Zr_Al at the Σ3 (112)[1-10] STGB in CsCl-type RhAl, substituting for Al 1.3 Å from the boundary plane, one solute atom per 0.87 nm² | DFT-r2SCAN (remark: not checked against measurements) | ΔE_seg from a substitutional site in bulk RhAl (negative = attractive): -0.37 eV